[r²SCAN] SrCa3O4 (space group Pm-3m): E_form = -3.11 eV/atom
[HSE] tetragonal magnesium tin phosphide MgSnP2 (space group I-42d): calculated lowest direct bandgap = 2.13 eV, density = 3.41 g/cm³, decomposition energy ΔEd (compound minus competing phases) = -3 meV/atom
[AMSET (on r2SCAN's bands)] BaSrCe2O6 (space group P21/m): photodiode electron mobility μn = 0.2 cm2/V·s, mobility μp of holes in the photodiode material = 8.4 cm2/V·s
[r²SCAN] cubic iron gallium boride Fe6Ga2B (space group Fm-3m), (311) surface plane: E_vac − EF = 4.52 eV
[r²SCAN] orthorhombic manganese monoboride (space group Cmcm): noncollinear (NCL) energy gain ΔE vs. the lowest collinear (CL) state = 11.3 meV per magnetic atom, stabilisation energy of non-collinear magnetic order at fixed crystal structure = 8.6 meV per magnetic atom, energy gain of noncoplanar order over the lowest coplanar or collinear state = 0.0 meV per magnetic atom, E(trial's own order) − E(lowest order found, collinear or not) = 11.3 meV per magnetic atom, energy of the FM state above the lowest magnetic order (collinear or noncollinear) = 11 meV per magnetic atom
[r²SCAN] orthorhombic calcium gallium silicide Ca2GaSi3 (space group Imm2): room-temperature resistivity = 33.0 μΩ cm
[HSE06+D3] orthorhombic scandium indium telluride ScInTe3 (space group Cmc2_1): calculated bandgap = 1.01 eV
[HSE] monoclinic magnesium vanadium oxide Mg4VO5 (space group C2/m), temperature: 300: HSE06-BTE ratio of four-phonon to total scattering for heat-conducting modes at T = 300 K = 6.4 %, phonon mean free path at which the normalized cumulative κL reaches 0.5 (BTE with HSE06, T = 300 K) = 47.2 nm
[Boltzmann equation in the hybrid HSE06] monoclinic barium scandium fluoride BaSc2F8 (space group C2/m), temperature: 300: average lattice thermal conductivity at 300 K from the Boltzmann transport equation (HSE06) = 2.47 W m-1 K-1, κL along the lowest-κ direction at 300 K (HSE06, BTE) = 2.07 W m-1 K-1, lattice thermal conductivity anisotropy ratio κ_max/κ_min at 300 K (BTE, HSE06) = 1.42, HSE06-BTE average phonon linewidth normalized by frequency at 300 K = 5.40 %, relative coherence contribution to the lattice thermal conductivity at 300 K (BTE, HSE06) = 28.00 %
[HSE] Zn2GeSiAs4 (space group I-4): highest principal lattice thermal conductivity at 300 K from the Peierls–Boltzmann equation with the HSE06 hybrid functional = 19.33 W m-1 K-1
[HSE] PbTm2S4 (space group Pnma): E_form = -1.82 eV/atom
[r²SCAN] MnP-type molybdenum monoarsenide: density = 8.70 g/cm³, decomposition energy ΔEd (compound minus competing phases) = 44 meV/atom, Fermi-level density of states = 0.52 per eV per atom
[r²SCAN] orthorhombic barium iron fluoride BaFeF4 (space group Cmc2_1): TDDFT absorption depth at 30.4 nm = 17.1 nm, TDDFT absorption depth at 58.4 nm = 6.8 nm, reflectance at a wavelength of 30.4 nm from time-dependent density functional theory = 0.95 %, reflectance at a wavelength of 58.4 nm from time-dependent density functional theory = 9.7 %
[r²SCAN] Ba2MgGe2O7 (space group P-421m), (201) surface: specific surface energy = 0.96 J/m²
[r²SCAN] tetragonal intermetallic Mn2Al (space group I4/mmm): maximum atomic magnetic moment μ_max = 3.12 μ_B, μ_0M_s = 0.00 T, absolute DOS spin polarization at EF = 0.00 %, energy of the lowest non-ferromagnetic order relative to the ferromagnetic state = -41 meV per magnetic atom
[G0W0@r2SCAN] orthorhombic Sc3SiC3 (space group Cmcm): τe at 2 eV (G₀W₀) = 5.8 fs, electron λ_inel (2 eV, G₀W₀) = 2.7 nm, electron λ_inel (5 eV, G₀W₀) = 0.5 nm, hot-hole lifetime at 2 eV (G0W0) = 3.9 fs, hole λ_inel (2 eV, G₀W₀) = 0.9 nm
[r²SCAN] tetragonal intermetallic RhPd4 (space group I4/m): maximum atomic magnetic moment μ_max = 1.39 μ_B, μ_0M_s = 0.49 T, absolute DOS spin polarization at EF = 56 %, energy of the lowest non-ferromagnetic order relative to the ferromagnetic state = 141 meV per magnetic atom
[r²SCAN] tetragonal Sn5SbTe4 (space group I4/mmm): spin polarization of the current (negative for minority spin) = 0.00 %, minimum plasma frequency over all directions = 2.29 eV, largest plasma energy ħω_p along any direction = 3.38 eV, resistivity–MFP product = 37.5 10⁻¹⁶ Ω m², ρλ along the best axis = 30.9 10⁻¹⁶ Ω m², product of bulk resistivity and mean free path along the least favourable axis = 65.0 10⁻¹⁶ Ω m²
[Boltzmann transport at a constant relaxation time (r2SCAN's bands fitted to HSE06's, without spin-orbit coupling)] rhombohedral ordered Cd0.8Zn0.2Se (space group R3m), temperature: 600, bands: hse06, doping: 21: maximum n-type power factor at 600 K (τ = 10 fs) = 3.7 μW/(cm K²), maximum n-type power factor along the best axis at 600 K (τ = 10 fs) = 3.7 μW/(cm K²), ratio of the maximum n-type power factor along the best axis to the worst-axis power factor at the same carrier concentration and 600 K = 1.0, CRTA Seebeck coefficient α at a p-type doping level of 10²¹ cm⁻³ and 600 K = 106.2 μV K⁻¹, hole conductivity effective mass at p = 10²¹ cm⁻³ and 600 K = 1.15 m₀, Nv*K* (p = 10²¹ cm⁻³, T = 600 K) = 2.2
[r2SCAN's bands fitted to HSE06's (with spin-orbit coupling)] In4SnS8 (space group R3m): SOC-included HSE06 gap of the input bands = 1.33 eV
[r2SCAN+rVV10] Tl2CdGeTe4 (space group I-42m): κL along a at 300 K (BTE, r2SCAN) = 0.25 W m-1 K-1, b-axis lattice thermal conductivity at 300 K from the Boltzmann transport equation with r2SCAN = 0.25 W m-1 K-1, lattice thermal conductivity along [001] at 300 K obtained by solving the BTE with r2SCAN force constants = 0.57 W m-1 K-1, phonon mean free path at 50% cumulative lattice thermal conductivity at 300 K (BTE, r2SCAN) = 2.8 nm, direction-averaged phonon thermal conductivity of the isotopically pure crystal at 300 K from the Boltzmann transport equation with r2SCAN = 0.36 W m-1 K-1, fractional four-phonon contribution to the inverse lifetime of heat-carrying phonons at 300 K from Boltzmann transport theory at the r2SCAN level = 30.4 %
[Boltzmann equation in r2SCAN+rVV10] CuMg2GaSe4 (space group I-42m): fraction of the phonon thermal conductivity carried by interband tunneling at 300 K (r2SCAN BTE) = 1.86 %, κph anisotropy ratio (max/min, 300 K, r2SCAN-BTE) = 1.12, lattice thermal conductivity along the least conductive direction at 300 K (BTE, r2SCAN) = 5.58 W m-1 K-1, r2SCAN BTE mode-averaged phonon linewidth normalized by frequency at 300 K = 1.39 %, average lattice thermal conductivity at 300 K from the Boltzmann transport equation with r2SCAN = 6.01 W m-1 K-1, average lattice thermal conductivity at 300 K for a grain size of 20 nm (r2SCAN+rVV10) = 1.75 W m-1 K-1
[r2SCAN+U] triclinic Zn5O2(AsO4)2 (space group P-1): E_form = -1.60 eV/atom
[Boltzmann equation in the hybrid HSE06] tetragonal AgCuHgGeSe4 (space group I-4), temperature: 300: average lattice thermal conductivity at 300 K from the Boltzmann transport equation (HSE06) = 1.06 W m-1 K-1, κL along the lowest-κ direction at 300 K (HSE06, BTE) = 0.98 W m-1 K-1, lattice thermal conductivity anisotropy ratio κ_max/κ_min at 300 K (BTE, HSE06) = 1.14, HSE06-BTE average phonon linewidth normalized by frequency at 300 K = 5.30 %, relative coherence contribution to the lattice thermal conductivity at 300 K (BTE, HSE06) = 10.00 %
[Boltzmann equation in the hybrid HSE06] tetragonal Be2PbSiAs4 (space group I-4), temperature: 300: average lattice thermal conductivity at 300 K from the Boltzmann transport equation (HSE06) = 25.22 W m-1 K-1, κL along the lowest-κ direction at 300 K (HSE06, BTE) = 21.66 W m-1 K-1, lattice thermal conductivity anisotropy ratio κ_max/κ_min at 300 K (BTE, HSE06) = 1.25, HSE06-BTE average phonon linewidth normalized by frequency at 300 K = 0.39 %, relative coherence contribution to the lattice thermal conductivity at 300 K (BTE, HSE06) = 0.14 %
[r²SCAN] triclinic silver aluminum sulfide Ag9AlS6 (space group P1): E_form = -0.32 eV/atom
[r²SCAN] orthorhombic zirconium niobium silicide ZrNbSi (space group Pnma): λ⟨ω²⟩ (r2SCAN, with any SOC correction) = 222 meV², α²F-weighted log-average phonon energy from r2SCAN, including any correction for SOC = 22.6 meV
[HSE] tetragonal barium cobalt oxide Ba3CoO5 (space group P4/ncc): calculated bandgap = 2.17 eV
[Boltzmann equation in r2SCAN+rVV10] tetragonal Bi2OS2 (space group P4/nmm): fraction of the phonon thermal conductivity carried by interband tunneling at 300 K (r2SCAN BTE) = 8.87 %, κph anisotropy ratio (max/min, 300 K, r2SCAN-BTE) = 4.16, lattice thermal conductivity along the least conductive direction at 300 K (BTE, r2SCAN) = 0.94 W m-1 K-1, r2SCAN BTE mode-averaged phonon linewidth normalized by frequency at 300 K = 4.97 %, average lattice thermal conductivity at 300 K from the Boltzmann transport equation with r2SCAN = 2.91 W m-1 K-1
[r²SCAN] hexagonal intermetallic AgZn3 (space group P6_3/mmc): rms group velocity of electrons at the Fermi energy = 14.65 10⁵ m/s, intraband plasma frequency for a-axis polarisation = 8.84 eV, plasma frequency ωp along b = 8.84 eV, c-axis plasma energy ħω_p = 8.86 eV
[r2SCAN+rVV10] BaSb2O(BO3)2 (space group P63/m): E_form = -2.22 eV/atom
[r2SCAN, from the Fermi surface] nickelphosphide (trinickel phosphide): mean plasma frequency = 2.61 eV